First-principles data

At the SevenNet-l3i5 (machine-learned potential) level, ScLiZr2O6 (I-42m) (remark: without LO-TO splitting) shows a highest zone-center phonon frequency of 813 cm-1. At the MACE-MPA-0 (machine-learned potential) level, K2BiNbO6 (Pmm2, No. 25) (remark: without LO-TO splitting) shows a highest zone-center phonon frequency of 666 cm-1. According to PET-OMat-S+D3(BJ) (machine-learned potential), Na2CaSe2 (Ibam, No. 72) (remark: without LO-TO splitting) has a highest zone-center phonon frequency of 280 cm-1. According to r²SCAN, ScIn2YN4 (P3m1, No. 156) (remark: without LO-TO splitting) has a highest zone-center phonon frequency of 635 cm-1.